Calculated properties

crystal & symmetry & case & theory & remark & result \\
\hline
InSbTe$_{2}$ & R$\bar{3}$m, no. 166 & - & DFT-r2SCAN & - & formation energy -0.20 eV/atom \\
Li9Zn2Si4 & R3m & - & r2SCAN+rVV10 & - & volume 14.8 Å³/atom \\
LiLuIn$_{2}$ & Fm$\bar{3}$m, no. 225 & - & DFT-r2SCAN & - & net magnetic moment 0.00 μB/atom \\
RbCO$_{2}$N$_{6}$ & P$\bar{1}$, no. 2 & - & r2SCAN+rVV10 & - & formation energy -0.06 eV/atom \\
In4Sn & P-3m1 & - & r2SCAN+rVV10 & - & mean absorption of a small sphere in water from 700 to 1350 nm 0.9 μm² per μm³; mean absorption of a small sphere in water from 400 to 700 nm 3.1 μm² per μm³ \\
MgCuAl & F-43m & wavelength: 250, thickness: 10 & DFT-PBEsol & - & least plasma energy over polarisations 8.14 eV; width of the clear window above the lowest plasmon 0.00 eV; reflectance at 250 nm 72 %; plasmonic quality −ε1/ε2 at 250 nm 2.05; lightness L* 78; redness a* 40 \\
Li$_{4}$Y$_{3}$Si$_{4}$ & Immm, no. 71 & - & DFT-r2SCAN & - & width of the hyperbolic range of photon energy 0.00 eV; chroma C* 3; lightness L* 74; redness a* 3; yellowness b* 1; least plasma energy over polarisations 2.09 eV \\
Li2MgCd2Ga & Pmma & - & DFT-PBEsol & - & volume 17.8 Å³/atom \\
SrHF & P$\bar{6}$2m, no. 189 & - & optB86b-vdW & - & net magnetic moment 0.00 μB/atom \\
MnAsO$_{4}$ & I4$_{1}$md, no. 109 & - & r2SCAN+rVV10 & - & net magnetic moment 0.66 μB/atom \\
half-Heusler NaMgP & F$\bar{4}$3m, no. 216 & - & DFT-HSE06 & - & computed band gap 2.38 eV \\
BaLa$_{12}$Ru$_{4}$ & Im$\bar{3}$, no. 204 & - & a learned potential, Reuss's bound at 300 K, on a structure that the potential relaxed and DFT didn't & - & Reuss bulk modulus at 300 K by a learned potential 27 GPa \\
RbAuS & Cmcm, no. 63 & gap: HSE06, wavelength: 589, thickness: 500 & r2SCAN+rVV10 with independent particles and HSE06's gap, at 589 nm & - & refractive index at 589 nm, if that lies below the direct gap 2.27; birefringence at 589 nm, if that lies below the direct gap 0.450 \\
Rb2InBrCl2 & P4/nmm & - & optB86b-vdW & - & density 3.41 g/cm³; energy above competing phases 18 meV/atom \\
Ba$_{6}$InN$_{2}$ & P$\bar{6}$m2, no. 187 & - & r2SCAN, from the Fermi surface & - & mean plasma frequency 1.64 eV \\
PdPt4InSi & P4/mmm & - & DFT-r2SCAN & - & phonon-limited resistivity at 300 K along the best direction in r2SCAN 8.83 μΩ cm; ratio of the highest to the lowest resistivity by direction in r2SCAN 1.28; phonon-limited resistivity at 77 K by Ziman's formula in r2SCAN 1.84 μΩ cm; rise of the phonon-limited resistivity with temperature at 300 K in r2SCAN 0.35 % per K; Drude lifetime of the electrons at 300 K 20.3 fs; plasma energy in r2SCAN 5.03 eV \\
Ge3N4 & P31c & - & r2SCAN with independent particles and HSE06's gap, where absorption reaches 1 per μm & 0.56 eV above the gap & photon energy at which absorption reaches 1 per μm 4.36 eV \\
layered perovskite La$_{2}$Ti$_{2}$O$_{7}$ & P2$_{1}$, no. 4 & - & DFT-r2SCAN & without LO-TO splitting & highest zone-center phonon frequency 795 cm-1 \\
LiMgN & F$\bar{4}$3m, no. 216 & - & DFT-r2SCAN & - & volume 10.2 Å³/atom \\
BaTl4As2 & Cmmm & - & r2SCAN+rVV10 & - & formation energy -0.42 eV/atom \\
SrCaAl$_{2}$Ge$_{2}$ & P$\bar{6}$m2, no. 187 & - & DFT-PBEsol & - & logarithmic mean energy of the phonons that couple 10.8 meV; London penetration depth without defects 80 nm; coherence length without defects 830 nm; product of λ and the phonons' mean square energy 126 meV² \\
Ni3TeO6 & R3 & - & DFT-r2SCAN & - & density 6.42 g/cm³; energy above competing phases -35 meV/atom; cohesive energy 4.50 eV/atom \\
ThAuSb & P4/nmm & - & DFT-r2SCAN & - & net magnetic moment 0.00 μB/atom \\
Hf3Mo3Ge2As & P-6 & - & DFT-r2SCAN & the magnetic order is undecided & largest atomic moment 0.26 μB; magnetisation 0.08 T; size of the spin polarisation at Fermi level 34 %; lead of parallel spins over the best other order 2.9 meV per magnetic atom \\